DFT results

α-cristobalite SiO<sub>2</sub>(101) with single silanols (one OH per surface Si) at 4.9 per nm², reaction O-Si(nPr)(OMe)2* + H2O → O-Si(OH)(OMe)2* + C3H8 (co-reactant's ligand exchange; following O-H* + Si(nPr)(OMe)3 → O-Si(nPr)(OMe)2* + MeOH; the grafted Si is bonded to one O of the surface), lateral cell area of 1.63 nm²
functional: transition-state theory on rev-vdW-DF2//r2SCAN+rVV10
remark: r2SCAN+rVV10 missed its lab check on barriers; a higher saddle may lie on the way
common logarithm of the rate constant in s⁻¹ for the adsorbed reactant to cross the barrier at 300 °C: -6.5
common logarithm of the rate constant in s⁻¹ for the adsorbed reactant to cross the barrier at 400 °C: -3.7

Si<sub>0.5</sub>Ge<sub>0.5</sub>(100)(2×1) with one Cl per dimer atom, etch step (*Ge)GeCl3 → *GeCl + GeCl2(g) (GeCl2 leaving; once the site has reacted with 2 Cl2), Ge site, starting bond distances to Cl/Cl/Cl/Ge = 2.17/2.17/2.18/2.57 Å, 1.22 nm² cell
functional: transition-state theory on HSE06-D3(BJ)//r2SCAN+rVV10
remark: r2SCAN+rVV10 missed its lab check on barriers; a lower path may exist; includes the strain of a crowded layer; one random arrangement of the alloy
log10(k/s⁻¹) for barrier crossing at 25 °C: 4.0
log10(k/s⁻¹) for barrier crossing at 250 °C: 8.0
log10(k/s⁻¹) for barrier crossing at 600 °C: 10.1

β-Si3N4(0001) with 6.0 NH2 and 6.0 NH per nm², reaction N-SiH3* + NH3 → N-SiH2(NH2)* + H2 (co-reactant's ligand exchange; following N-H* + SiH3(NiPr2) → N-SiH3* + HNiPr2; the grafted Si is bonded to one NH of the surface), 1.50 nm² cell
functional: transition-state theory on HSE06-D3(BJ)//r2SCAN+rVV10
remark: r2SCAN+rVV10 missed its lab check on barriers
common logarithm of the rate constant in s⁻¹ for the adsorbed reactant to cross the barrier at 300 °C: -2.6
common logarithm of the rate constant in s⁻¹ for the adsorbed reactant to cross the barrier at 400 °C: -0.9

otherwise hydrogen-terminated Ge(001) 2x1 surface, reaction Si2H5* → SiH* + SiH4(g) (elimination from an adsorbed fragment; the group's SiH3 leaves with one of its own H atoms) at the two atoms of one dimer (Ge-Si2H5 and Ge-H), lateral cell area of 2.56 nm²
functional: transition-state theory on r2SCAN+rVV10
remark: not checked against measurements; the products lie above the transition state
log10 of the rate constant in s⁻¹ from the start of the path at 300 °C: -2.8
log10 of the rate constant in s⁻¹ from the start of the path at 400 °C: -0.4
log10 of the rate constant in s⁻¹ from the start of the path at 500 °C: 1.4

H-covered GaN(0001), strained by −3.0% in its plane, reaction H* + H* → H2(g) (recombinative desorption) at two neighbouring top atoms (Ga-H and Ga-H), H on three top atoms in four, 0.99 nm² cell
functional: transition-state theory on HSE06-D3(BJ)//r2SCAN+rVV10
remark: r2SCAN+rVV10 missed its lab check on barriers
log10(k/s⁻¹) at 700 °C: 0.4
log10(k/s⁻¹) at 900 °C: 2.8
log10(k/s⁻¹) at 1100 °C: 4.5

Si(001)-(2×1)-H surface, reaction H* + H* → H2(g) (recombinative desorption; both atoms leave one Ge atom) with both atoms from the first of two neighbouring top atoms that aren't dimerised (GeH-H and GeH-H), lateral cell area of 2.36 nm²
functional: transition-state theory on ωB97M-V//r2SCAN+rVV10 with a CCSD(T) cluster correction
remark: r2SCAN+rVV10 missed its lab check on barriers
log10(k/s⁻¹) at 400 °C: 0.7
log10(k/s⁻¹) at 600 °C: 3.7
log10(k/s⁻¹) at 800 °C: 5.6
log10(k/s⁻¹) at 1000 °C: 6.9

amorphous InGaZnO4 with 6.9 OH per nm², etch step HF(g) → F (on 1 Ga) + H (on 1 O) (HF splitting its H-F bond, starting over Ga and O), 1.16 nm² cell
functional: transition-state theory on rev-vdW-DF2//r2SCAN+rVV10
remark: not checked against measurements; one patch of a glass that a learned potential made; the surface is metastable, as it has a lower form
lg(k/s⁻¹) at 25 °C, reactant already adsorbed: 7.8
lg(k/s⁻¹) at 250 °C, reactant already adsorbed: 9.9
lg(k/s⁻¹) at 600 °C, reactant already adsorbed: 11.0

clean Si(001)-2×1, strained by −3.0% in its plane, reaction Bi (second layer) + Si (top layer) → Bi (top layer) + Si (second layer) (direct exchange between the top two layers; the two bonded atoms swap places directly, with no adatom or vacancy to help), 2.22 nm² cell
functional: transition-state theory on r2SCAN+rVV10
remark: not checked against measurements
common logarithm of the rate constant in s⁻¹ for going from an intermediate over the barrier at 400 °C: 9.2
common logarithm of the rate constant in s⁻¹ for going from an intermediate over the barrier at 600 °C: 10.0
common logarithm of the rate constant in s⁻¹ for going from an intermediate over the barrier at 800 °C: 10.6
common logarithm of the rate constant in s⁻¹ for going from an intermediate over the barrier at 1000 °C: 11.0

otherwise H-covered Si(001)-2×1, with one Sb atom in the nearest like top site that isn't bonded to the site, reaction Si2H6(g) → SiH3* + SiH3* (dissociative adsorption) at the two atoms of one dimer (bare Si and bare Si), no H on Sb, 2.36 nm² cell
functional: transition-state theory on rev-vdW-DF2//r2SCAN+rVV10
remark: r2SCAN+rVV10 missed its lab check on barriers
common logarithm of the rate constant in s⁻¹ for the adsorbed reactant to cross the barrier at 800 °C: 10.6
common logarithm of the rate constant in s⁻¹ for the adsorbed reactant to cross the barrier at 1000 °C: 10.9

clean Si(001)-2×1 at an in-plane strain of +1.5%, reaction N (adatom) + Si (top layer) → N (top layer) + Si (adatom) (an adatom's exchange into the top layer), lateral cell area of 2.44 nm²
functional: transition-state theory on rev-vdW-DF2//r2SCAN+rVV10
remark: not checked against measurements; its electronic state is in doubt
log10(k/s⁻¹) at 400 °C: 5.0
log10(k/s⁻¹) at 600 °C: 6.9
log10(k/s⁻¹) at 800 °C: 8.0
log10(k/s⁻¹) at 1000 °C: 8.8

hydroxylated (001) surface of monoclinic HfO<sub>2</sub>, bearing 7.6 bridging OH groups per square nanometre, reaction O-H* + O-Hf(NMe2)3* → (O)2Hf(NMe2)2* + HNMe2 (later ligand exchange; following O-H* + Hf(NMe2)4 → O-Hf(NMe2)3* + HNMe2; the grafted Hf is bonded to two O and one OH of the surface), lateral cell area of 1.06 nm²
functional: transition-state theory on r2SCAN+rVV10
remark: this method missed its lab check on barriers
log10(k/s⁻¹) at 100 °C: 8.3
log10(k/s⁻¹) at 200 °C: 9.3
log10(k/s⁻¹) at 300 °C: 10.0
log10(k/s⁻¹) at 400 °C: 10.5

W(110) with 8.0 F/nm² on the terrace, etch step *WO2F + *F → WO2F2(g) (the W is an adatom, and takes F from the terrace), A = 1.13 nm² per surface cell
functional: transition-state theory on r2SCAN+rVV10
remark: not checked against measurements; the products lie above the transition state; the saddle may be that of another motion
log10 of the rate constant of crossing the barrier in s⁻¹ from the start of the path, 25 °C: 7.5
log10 of the rate constant of crossing the barrier in s⁻¹ from the start of the path, 250 °C: 9.8
log10 of the rate constant of crossing the barrier in s⁻¹ from the start of the path, 600 °C: 11.1